According to rev-vdW-DF2//r2SCAN+rVV10, the reaction Al(Me2amd)3* → Al vacancy + Al(Me2amd)3(g) (Me2amd = N,N'-dimethylacetamidinate) at a top Al atom (originally bonded to 6 F) on alpha-AlF₃ (01-12), 6-fold coordinated site (in-plane supercell area: 1.92 nm2) (remark: not checked against measurements; a state may be metastable) has an energy cost of releasing the etch product from the surface into the gas phase of 3.69 eV.